h-BN [#194], W substituting for B (WB) by HSE06 -> most positive stable charge state 2 e
YAl3N4 [Cm], P on Y's site, an ordered alloy by HSE06 (remark: a further charge may be stable) -> most positive stable charge state 2 e, q_min (lowest stable charge state) 0.00 e
4H-SiC, Ti substituting for Si (TiSi), 2a site, CN = 4 (C), d_avg = 1.88 Å by HSE06 (remark: this method missed its lab check) -> most positive stable charge state 0.00 e, q_min (lowest stable charge state) -1 e
monoclinic ZrO2 [#14], Ba substituting for Zr (BaZr) by HSE06 (remark: the carriers may be the host's own; a charge may not be stable) -> most positive stable charge state 2 e